HSE06-D3(BJ)//r2SCAN+rVV10 run on α-SiO2 (quartz) (10-10) with 7.6 vicinal Si–OH per nm², etch step (*O)2SiF2 + HF(g) + H2O(g) → (*O)SiF3 + *OH + H2O(g) (HF breaking the Si-O back bond, with H2O as the proton's relay; once the site has reacted with 1 HF), simulation box with 1.31 nm² in-plane area (remark: not checked against measurements) finished: co-adsorption energy of both molecules before reaction (negative if bound) = -1.24 eV, reaction energy (from the separated reactants to the separated products) = -0.22 eV, reaction energy (from the separated reactants to the separated products, at the best site found) = -0.48 eV, reaction energy (from the separated reactants to the adsorbed products, before desorption) = -0.21 eV